Relaxed structures from a DFT study of cleavage through a sheet of Be on Ir sites in the (111) plane of Ir (Fm-3m); 3.91 Be per nm² or 1 per 4 primitive cells of the plane, neutral cell, cut between atomic planes 2.22 Å apart

They can include metastable forms, forms that only their symmetry keeps from distorting, and reference structures, such as a clean host or a free molecule. Many lattices were held, and may come from another functional. Learned potentials proposed many of the starting structures, and made any amorphous part.

A slab (1 Be and 27 Ir atoms), relaxed in r2SCAN with the first 4 atoms held:
28
Lattice="5.4355 0 0 2.7177 4.7073 0 0 0 25.8" pbc="T T F"
Ir 1.359 0.784 12.907
Ir 4.077 0.784 12.907
Ir 2.718 3.138 12.907
Ir 5.436 3.138 12.907
Ir 1.356 0.782 6.297
Ir 4.073 0.782 6.3
Ir 2.715 3.135 6.3
Ir 5.431 3.135 6.3
Ir 2.716 1.568 8.46
Ir 5.431 1.568 8.46
Ir 4.074 3.919 8.46
Ir 6.792 3.92 8.464
Ir 1.357 2.351 10.673
Ir 4.075 2.352 10.68
Ir 2.717 4.706 10.673
Ir 5.433 4.706 10.673
Ir 2.718 1.569 15.14
Ir 5.439 1.569 15.14
Ir 4.079 3.924 15.14
Ir 6.799 3.924 15.094
Ir 0.015 0.008 17.364
Ir 2.709 0.005 17.359
Ir 1.359 2.342 17.359
Ir 4.077 2.353 17.36
Be 1.431 0.825 19.336
Ir 4.082 0.781 19.492
Ir 2.719 3.144 19.492
Ir 5.423 3.13 19.496

A periodic cell of the crystal with a sheet of the guest (BeIr27), relaxed in r2SCAN:
{"group": "R-3m", "cell": {"a": 5.435, "c": 46.437}, "sites": [["Be", "3a", 0, 0, 0], ["Ir", "6c", 0, 0, 0.1427], ["Ir", "6c", 0, 0, 0.2864], ["Ir", "6c", 0, 0, 0.4284], ["Ir", "9e", 0, 0.5, 0], ["Ir", "18h", 0.0003, 0.5002, 0.1427], ["Ir", "18h", 0.0006, 0.5003, 0.5718], ["Ir", "18h", 0.0013, 0.5006, 0.7135]]}
